Crystal	Symmetry	Case	Functional	Proportion of lattice thermal conductivity due to interband phonon tunnelling at 300 K (Boltzmann transport, HSE06, modified mass for one element) [%]	HSE06-BTE ratio of four-phonon to total scattering for heat-conducting modes at T = 300 K, with the mass of one atomic species altered [%]	MFP above which phonons carry half of the heat at 300 K (HSE06 Boltzmann transport, mass of one element altered) [nm]	Lattice thermal conductivity along the a axis at 300 K from the Boltzmann transport equation using HSE06, with the mass of one element altered [W/m-K]	Lattice thermal conductivity along the b axis at 300 K from the Boltzmann transport equation in HSE06 with the atomic mass of one element changed [W/m-K]	c-axis lattice thermal conductivity κl at T = 300 K from Boltzmann transport with the HSE06 hybrid functional and a modified mass for one element [W/m-K]
In2TiO5	Pnma	temperature: 300, mass of: Ti, mass: 178.5	Boltzmann equation in the hybrid HSE06, with Ti's mass set to 178.5	15.30	7.7	42.0	4.16	5.42	3.73
tetragonal AgAl3As2Se2	P-4m2	temperature: 300, grain: 20, mass of: Ag, mass: 63.5	Boltzmann equation in the hybrid HSE06, with Ag's mass set to 63.5	2.88	21.0	22.9	5.00	5.00	1.96
rhombohedral CaHgO2	R-3m	temperature: 300, mass of: Ca, mass: 175.0	Boltzmann equation in the hybrid HSE06, with Ca's mass set to 175	0.68	9.1	77.5	10.77	10.77	22.62
wurtzite lanthanum nitride	-	temperature: 300, mass of: N, mass: 68.0	Boltzmann equation in the hybrid HSE06, with N's mass set to 68	0.60	4.2	29.9	13.84	13.84	18.11